Simulation summary

amorphous SiO2 surface with an OH density of 4.1 nm⁻², reaction O-Si(OEt)3* + H2O → O-Si(OH)(OEt)2* + EtOH (co-reactant's ligand exchange; following O-H* + Si(OEt)4 → O-Si(OEt)3* + EtOH; the grafted Si is bonded to one O of the surface), 1.45 nm² surface cell by RPBE//r2SCAN+rVV10 (remark: not checked against measurements; one patch of a glass that a learned potential made) -> adsorption energy before reaction (negative if bound) -0.04 eV, reaction energy (from the separated reactants to the separated products) -0.14 eV, reaction energy (from the separated reactants to the separated products, at the best site found) -0.33 eV, reaction energy (from the separated reactants to the adsorbed products, before desorption) -0.02 eV, desorption energy of the gaseous product -0.12 eV
Si(111) capped by a monolayer of H, one on each topmost Si, etch step (*Si)2SiCl2 + HCl(g) → (*Si)SiCl3 + *SiH (HCl breaking the Si-Si back bond; once the site has reacted with 1 HCl), 1.15 nm² surface cell by HSE06-D3(BJ)//r2SCAN+rVV10 (remark: not checked against measurements) -> adsorption energy before reaction (negative if bound) -0.25 eV, reaction energy (from the separated reactants to the product) -0.36 eV